First-principles data

## L10 NiFe in P4/mmm
PBEsol results
DOS near E_F (about ±0.2 eV): 0.640 states/eV per atom
mean carrier speed at the Fermi energy: 4.585 10⁵ m/s
spin polarization ratio near the Fermi energy: -30.37 %
max. atomic spin moment m_s: 2.533 Bohr magnetons
experiment: Fe0.5Ni0.5 (alloy, Fm-3m): ordered moment = 2.54 μB (single crystal, for Fe, 300 K, disordered, neutron scattering)

## AgLi2Sn in No. 216
PBEsol results
DOS near E_F (about ±0.2 eV): 0.260 states/eV per atom
mean carrier speed at the Fermi energy: 10.22 10⁵ m/s
ħω_p (directional average): 6.593 eV
orientationally averaged ρλ figure of merit: 11.92 10⁻¹⁶ Ω m²

## Ru3Ti in No. 71
PBE results
DOS near E_F (about ±0.2 eV): 0.989 states/eV per atom
mean carrier speed at the Fermi energy: 3.401 10⁵ m/s
ħω_p (directional average): 5.154 eV
orientationally averaged ρλ figure of merit: 7.908 10⁻¹⁶ Ω m²

## AgCuTi2 in No. 99
r2SCAN results
DOS near E_F (about ±0.2 eV): 0.549 states/eV per atom
mean carrier speed at the Fermi energy: 3.821 10⁵ m/s

## TiAl (titanium aluminide) in No. 187
PBEsol results
DOS near E_F (about ±0.2 eV): 1.218 states/eV per atom
mean carrier speed at the Fermi energy: 3.001 10⁵ m/s

## AuCuSn8 in C222
r2SCAN results
remark: doubtful
DOS near E_F (about ±0.2 eV): 0.422 states/eV per atom

## IrNiPt2Si4 in No. 6, +1.5% (100) biaxial strain, out-of-plane dimension fixed
PBE results
DOS near E_F (about ±0.2 eV): 0.277 states/eV per atom
strain energy per atom: 7.979 meV per atom
mean biaxial stress (tension positive): 5.790 GPa

## Co2PdSi4Ti in No. 6, at a pressure of 8 GPa
PBEsol results
DOS near E_F (about ±0.2 eV): 0.538 states/eV per atom

## rock-salt titanium nitride in No. 225, +0.8% (111) biaxial strain
LDA results
DOS near E_F (about ±0.2 eV): 0.412 states/eV per atom
mean carrier speed at the Fermi energy: 7.145 10⁵ m/s

## Al2Mo3Nb3 in No. 155, -1% (0001) biaxial strain
PBE results
DOS near E_F (about ±0.2 eV): 0.951 states/eV per atom
strain energy per atom: 3.047 meV per atom
mean biaxial stress (tension positive): -2.936 GPa

## TiPbCSn in P3m1
r2SCAN results
DOS near E_F (about ±0.2 eV): 0.535 states/eV per atom
spin polarization ratio near the Fermi energy: 45.46 %
max. atomic spin moment m_s: 1.638 Bohr magnetons

## N2NbTi in No. 187
r2SCAN+rVV10 results
DOS near E_F (about ±0.2 eV): 0.467 states/eV per atom
mean carrier speed at the Fermi energy: 3.590 10⁵ m/s

## C3NV4 in No. 221
PBEsol results
DOS near E_F (about ±0.2 eV): 0.577 states/eV per atom

## Co3GeNiSi3 in No. 146
PBEsol results
DOS near E_F (about ±0.2 eV): 0.406 states/eV per atom

## AgCo in No. 221
SCAN results
DOS near E_F (about ±0.2 eV): 0.689 states/eV per atom
spin polarization ratio near the Fermi energy: -59.30 %
max. atomic spin moment m_s: 2.020 Bohr magnetons

## AsBiCd5P2Zn in No. 38, +1.5% (001) biaxial strain
PBEsol results
DOS near E_F (about ±0.2 eV): 0.114 states/eV per atom
strain energy per atom: 1.871 meV per atom
mean biaxial stress (tension positive): 0.892 GPa